Computed values

Calculations on an H atom (neighbours Zn at 1.71 Å (which has 3 O), Ga at 1.86 Å (4 O), Zn at 2.02 Å (4 O); nearest O at 2.44 and 2.57 Å) at an O vacancy holding one H (charge +1; as H on metal; the missing O was bonded to 1 Ga and 2 Zn; nearest metals Zn at 1.9 Å, Zn at 2.1 Å, Ga at 2.1 Å, Zn at 2.8 Å and In at 3.3 Å) in InGaZnO4 in the amorphous state with DFT (r2SCAN) (remark: such values missed their lab check, which had only other elements; a learned potential made the glass; includes a lasting rearrangement of the glass; the sign means little, as η is near 1) yield a quadrupole coupling C_Q of ²H of 0.041 MHz and a field-gradient asymmetry η of 0.96.
Calculations on an H atom (of a hydroxyl; nearest O at 0.970 and 2.63 Å; its O has Zn at 2.01 Å (which has 4 O), Zn at 2.08 Å (5 O), In at 2.36 Å (6 O)) at interstitial H (charge +1; as a hydroxyl; nearest metals Zn at 2.4 Å, Zn at 2.6 Å, Zn at 2.9 Å, In at 2.9 Å and In at 3.4 Å) in amorphous In-Ga-Zn oxide (In:Ga:Zn = 1:1:2) with DFT (r2SCAN) (remark: such values missed their lab check, which had only other elements; a learned potential made the glass) yield a quadrupole coupling C_Q of ²H of 0.292 MHz and a field-gradient asymmetry η of 0.02.
With HSE06 on r²SCAN geometries, we obtain for an H atom (neighbours Zn at 1.62 Å (which has 4 O), Ga at 1.88 Å (3 O); nearest O at 2.55 and 2.61 Å) at an O vacancy holding one H (charge -1; as H on metal; the missing O was bonded to 2 Ga and 1 Zn; nearest metals Ga at 1.8 Å, Zn at 2.0 Å, Ga at 2.4 Å, Zn at 2.5 Å and Zn at 3.1 Å) in amorphous In-Ga-Zn oxide (In:Ga:Zn = 1:3:6) (remark: such values missed their lab check, which had only other elements; a learned potential made the glass; it may ionize in a larger cell; metals trap two of the electrons, and in HSE06 such forms are almost never as stable as charge +1) a quadrupole coupling C_Q of ²H of 0.080 MHz and a field-gradient asymmetry η of 0.07.
Calculations on an H atom (neighbours Ga at 1.58 Å (which has 3 O); nearest O at 2.65 and 2.72 Å) at an O vacancy holding one H (charge +1; as H on metal; the missing O was bonded to 1 In and 2 Ga; nearest metals Ga at 1.8 Å, In at 2.3 Å, Ga at 2.7 Å, In at 3.6 Å and In at 3.6 Å) in amorphous In-Ga-Zn oxide (In:Ga:Zn = 4:1:1) with DFT (r2SCAN) (remark: such values missed their lab check, which had only other elements; a learned potential made the glass) yield a quadrupole coupling C_Q of ²H of 0.069 MHz and a field-gradient asymmetry η of 0.12.
With DFT (r2SCAN), we obtain for an H atom (of a hydroxyl; nearest O at 1.019 and 1.59 Å; its O has Ga at 1.83 Å (which has 4 O), Ga at 1.93 Å (5 O)) at interstitial H (charge -1; as a hydroxyl; nearest metals Ga at 2.2 Å, Ga at 2.7 Å, Ga at 3.0 Å, Ga at 3.2 Å and Ga at 3.3 Å) in amorphous Ga2O3 (remark: such values missed their lab check, which had only other elements; a learned potential made the glass; metals trap two of the electrons, and in HSE06 such forms are almost never as stable as charge +1; includes a lasting rearrangement of the glass) a quadrupole coupling C_Q of ²H of 0.165 MHz and a field-gradient asymmetry η of 0.11.
With LAK on r²SCAN geometries, we obtain for an H atom (neighbours Ga at 1.53 Å (which has 3 O), In at 2.27 Å (5 O); nearest O at 2.14 and 2.58 Å) at interstitial H (charge -1; as H on metal; nearest metals Ga at 1.5 Å, In at 2.3 Å, In at 2.5 Å, In at 3.3 Å and Ga at 3.4 Å) in amorphous In-Ga-O with In:Ga = 3:1 (remark: such values missed their lab check, which had only other elements; a learned potential made the glass; usually not the lowest form at this charge; includes a lasting rearrangement of the glass) a quadrupole coupling C_Q of ²H of 0.089 MHz and a field-gradient asymmetry η of 0.27.
Calculations on an H atom (neighbours Ga at 1.70 Å (which has 3 O), Ga at 1.70 Å (3 O); nearest O at 2.69 and 2.73 Å) at an O vacancy holding one H (charge +1; as H on metal; the missing O was bonded to 1 In and 2 Ga; nearest metals Ga at 1.7 Å, Ga at 1.9 Å, In at 2.2 Å, Ga at 3.4 Å and In at 3.4 Å) in amorphous In-Ga-Zn oxide (In:Ga:Zn = 1:4:1) with HSE06 on r²SCAN geometries (remark: such values missed their lab check, which had only other elements; a learned potential made the glass) yield a quadrupole coupling C_Q of ²H of 0.079 MHz and a field-gradient asymmetry η of 0.20.
Calculations on an H atom (of a hydroxyl; nearest O at 0.999 and 1.62 Å; its O has Ga at 1.89 Å (which has 4 O), Ga at 2.19 Å (5 O)) at an O vacancy holding two H (charge +2; as one H on metal and a hydroxyl; the missing O was bonded to 1 In, 2 Ga and 1 Zn; nearest metals Ga at 1.7 Å, Ga at 2.2 Å, In at 2.4 Å, Zn at 2.5 Å and Zn at 3.6 Å) in In-Ga-Zn oxide (amorphous, 1:2:1 metal atomic ratio) with HSE06 on r²SCAN geometries (remark: such values missed their lab check, which had only other elements; a learned potential made the glass) yield a quadrupole coupling C_Q of ²H of 0.192 MHz and a field-gradient asymmetry η of 0.13.
Calculations on an H atom (of a hydroxyl; nearest O at 0.996 and 1.68 Å; its O has Zn at 2.02 Å (which has 4 O), Zn at 2.09 Å (5 O), In at 2.17 Å (6 O)) at interstitial H (charge +1; as a hydroxyl; nearest metals Zn at 2.4 Å, In at 2.6 Å, Zn at 2.6 Å, Ga at 2.7 Å and In at 2.8 Å) in In-Ga-Zn oxide (amorphous, 2:1:1 metal atomic ratio) with HSE06 on r²SCAN geometries (remark: such values missed their lab check, which had only other elements; a learned potential made the glass; includes a lasting rearrangement of the glass) yield a quadrupole coupling C_Q of ²H of 0.199 MHz and a field-gradient asymmetry η of 0.03.
Calculations on an H atom (neighbours In at 1.74 Å (which has 4 O); nearest O at 2.37 and 2.60 Å) at interstitial H (charge -1; as H on metal; nearest metals In at 1.7 Å, Zn at 2.4 Å, Zn at 2.4 Å, Zn at 2.5 Å and In at 2.8 Å) in amorphous In-Ga-Zn oxide (In:Ga:Zn = 3:1:2) with LAK on r²SCAN geometries (remark: such values missed their lab check, which had only other elements; a learned potential made the glass; usually not the lowest form at this charge) yield a quadrupole coupling C_Q of ²H of 0.060 MHz and a field-gradient asymmetry η of 0.11.
With DFT (r2SCAN), we obtain for an H atom (neighbours Ga at 1.72 Å (which has 3 O), Zn at 1.77 Å (3 O); nearest O at 2.84 and 2.98 Å) at an O vacancy holding one H (charge +1; as H on metal; the missing O was bonded to 2 Ga and 1 Zn; nearest metals Ga at 1.9 Å, Zn at 1.9 Å, Ga at 2.4 Å, Ga at 3.7 Å and Zn at 3.9 Å) in amorphous In-Ga-Zn oxide (In:Ga:Zn = 1:3:2) (remark: such values missed their lab check, which had only other elements; a learned potential made the glass) a quadrupole coupling C_Q of ²H of 0.062 MHz and a field-gradient asymmetry η of 0.33.
Calculations on an H atom (neighbours In at 1.78 Å (which has 4 O), Zn at 2.03 Å (4 O); nearest O at 2.55 and 2.82 Å) at an O vacancy holding two H (charge 0; as two H on metals; the missing O was bonded to 2 In and 1 Zn; nearest metals In at 2.0 Å, Zn at 2.3 Å, In at 2.4 Å, Ga at 2.8 Å and Ga at 3.4 Å) in amorphous In-Ga-Zn oxide (In:Ga:Zn = 3:2:1) with DFT (r2SCAN) (remark: such values missed their lab check, which had only other elements; a learned potential made the glass) yield a quadrupole coupling C_Q of ²H of 0.060 MHz and a field-gradient asymmetry η of 0.15.
Calculations on an H atom (of a hydroxyl; nearest O at 1.044 and 1.34 Å; its O has Zn at 1.93 Å (which has 4 O), In at 2.13 Å (6 O), In at 2.29 Å (5 O)) at interstitial H (charge -1; as a hydroxyl; nearest metals Zn at 2.3 Å, Ga at 2.4 Å, Ga at 2.4 Å, In at 2.8 Å and In at 2.9 Å) in amorphous In-Ga-Zn oxide (In:Ga:Zn = 2:2:1) with HSE06 on r²SCAN geometries (remark: such values missed their lab check, which had only other elements; a learned potential made the glass; it may ionize in a larger cell; metals trap two of the electrons, and in HSE06 such forms are almost never as stable as charge +1) yield a quadrupole coupling C_Q of ²H of 0.115 MHz and a field-gradient asymmetry η of 0.14.
With HSE06 on r²SCAN geometries, we obtain for an H atom (of a hydroxyl; nearest O at 0.988 and 1.80 Å; its O has Zn at 1.93 Å (which has 4 O), Zn at 2.06 Å (4 O)) at interstitial H (charge -1; as a hydroxyl; nearest metals Zn at 2.4 Å, Zn at 2.4 Å, Zn at 2.6 Å, Zn at 2.6 Å and Zn at 3.3 Å) in amorphous Ga-Zn-O with Ga:Zn = 1:5 (remark: such values missed their lab check, which had only other elements; a learned potential made the glass; it may ionize in a larger cell; metals trap two of the electrons, and in HSE06 such forms are almost never as stable as charge +1; includes a lasting rearrangement of the glass) a quadrupole coupling C_Q of ²H of 0.229 MHz and a field-gradient asymmetry η of 0.03.
With LAK on r²SCAN geometries, we obtain for an H atom (neighbours In at 1.92 Å (which has 5 O), In at 2.28 Å (5 O), In at 2.34 Å (5 O); nearest O at 2.63 and 2.74 Å) at an O vacancy holding one H (charge +1; as H on metal; the missing O was bonded to 3 In and 1 Zn; nearest metals In at 2.1 Å, In at 2.3 Å, Zn at 2.3 Å, In at 2.4 Å and Zn at 3.2 Å) in In-Ga-Zn oxide (amorphous, 4:2:3 metal atomic ratio) (remark: such values missed their lab check, which had only other elements; a learned potential made the glass) a quadrupole coupling C_Q of ²H of 0.026 MHz and a field-gradient asymmetry η of 0.18.
With LAK on r²SCAN geometries, we obtain for an H atom (neighbours Ga at 1.69 Å (which has 3 O), Ga at 1.73 Å (4 O); nearest O at 2.50 and 2.56 Å) at an O vacancy holding two H (charge 0; as two H on metals; the missing O was bonded to 3 Ga; nearest metals Ga at 1.6 Å, Ga at 2.0 Å, Ga at 2.1 Å, Ga at 3.5 Å and Ga at 3.5 Å) in amorphous Ga-Zn-O with Ga:Zn = 5:1 (remark: such values missed their lab check, which had only other elements; a learned potential made the glass) a quadrupole coupling C_Q of ²H of 0.071 MHz and a field-gradient asymmetry η of 0.26.
Calculations on an H atom (of a hydroxyl; nearest O at 1.023 and 1.48 Å; its O has Zn at 1.99 Å (which has 4 O), In at 2.20 Å (6 O), In at 2.27 Å (6 O)) at interstitial H (charge -1; as a hydroxyl; nearest metals Zn at 2.0 Å, In at 2.4 Å, In at 2.7 Å, In at 2.7 Å and In at 3.0 Å) in amorphous In-Zn-O with In:Zn = 1:1 with LAK on r²SCAN geometries (remark: such values missed their lab check, which had only other elements; a learned potential made the glass; metals trap two of the electrons, and in HSE06 such forms are almost never as stable as charge +1) yield a quadrupole coupling C_Q of ²H of 0.137 MHz and a field-gradient asymmetry η of 0.22.
Calculations on an H atom (neighbours Ga at 1.76 Å (which has 4 O), In at 1.98 Å (4 O); nearest O at 2.47 and 2.53 Å) at interstitial H (charge -1; as H on metal; nearest metals Ga at 1.8 Å, In at 2.0 Å, In at 2.7 Å, In at 3.1 Å and In at 3.4 Å) in amorphous In-Ga-O with In:Ga = 1:1 with LAK on r²SCAN geometries (remark: such values missed their lab check, which had only other elements; a learned potential made the glass; usually not the lowest form at this charge; includes a lasting rearrangement of the glass) yield a quadrupole coupling C_Q of ²H of 0.069 MHz and a field-gradient asymmetry η of 0.05.
Calculations on an H atom (of a hydroxyl; nearest O at 1.016 and 1.58 Å; its O has Ga at 1.87 Å (which has 4 O), In at 2.17 Å (6 O)) at interstitial H (charge +1; as a hydroxyl; nearest metals Ga at 2.3 Å, In at 2.5 Å, Ga at 2.7 Å, Ga at 2.8 Å and In at 3.1 Å) in amorphous In-Ga-O with In:Ga = 1:2 with HSE06 on r²SCAN geometries (remark: such values missed their lab check, which had only other elements; a learned potential made the glass) yield a quadrupole coupling C_Q of ²H of 0.161 MHz and a field-gradient asymmetry η of 0.14.
With HSE06 on r²SCAN geometries, we obtain for an H atom (neighbours In at 2.01 Å (which has 5 O), In at 2.02 Å (5 O); nearest O at 2.58 and 2.76 Å) at an O vacancy holding two H (charge 0; as two H on metals; the missing O was bonded to 3 In; nearest metals In at 2.0 Å, In at 2.4 Å, In at 2.5 Å, In at 2.6 Å and In at 3.1 Å) in In-Ga-Zn oxide (amorphous, 5:1:6 metal atomic ratio) (remark: such values missed their lab check, which had only other elements; a learned potential made the glass; includes a lasting rearrangement of the glass) a quadrupole coupling C_Q of ²H of 0.042 MHz and a field-gradient asymmetry η of 0.21.
Calculations on an H atom (of a hydroxyl; nearest O at 1.010 and 1.50 Å; its O has Zn at 2.00 Å (which has 3 O), Zn at 2.02 Å (5 O), In at 2.16 Å (6 O)) at interstitial H (charge -1; as a hydroxyl; nearest metals Zn at 2.3 Å, Zn at 2.4 Å, In at 2.7 Å, Zn at 2.7 Å and Zn at 2.8 Å) in amorphous In-Zn-O with In:Zn = 1:3 with HSE06 on r²SCAN geometries (remark: such values missed their lab check, which had only other elements; a learned potential made the glass; it may ionize in a larger cell; metals trap two of the electrons, and in HSE06 such forms are almost never as stable as charge +1) yield a quadrupole coupling C_Q of ²H of 0.168 MHz and a field-gradient asymmetry η of 0.07.